DFT results

We ran harmonic transition-state theory on rev-vdW-DF2 on the reaction AlH(CH3)2* → Al(CH3)2* + H* on Al-terminated θ-CuAl2(001) precovered with 2.2 dmap per nm² (1.83 nm² cell, dmap: 1-dimethylamino-2-propoxide) (remark: this method missed its lab check on clean surfaces' barriers; the surface itself rearranges) and found that its log10 of the reverse rate coefficient in s⁻¹ per surface site at 300 °C, for unit coverages of the reacting species is 10.2 and its log10 of the reactive sticking coefficient at 300 °C, neglecting site blocking by the layer is 0.0.

When the reaction Ru(dmbd)(CO)3* → Ru(dmbd)(CO)2* + CO* on Ru(10-15) (dmbd: 2,3-dimethylbutadiene) is calculated with harmonic transition-state theory on rev-vdW-DF2 (remark: this method missed its lab check on barriers; a bond is so stretched that an adsorbate may be little more than its pieces; an earlier saddle may be higher; it probably has a faster way to split), the log10 of the reverse rate coefficient in s⁻¹ per surface site at 300 °C, for unit coverages of the reacting species is 2.1.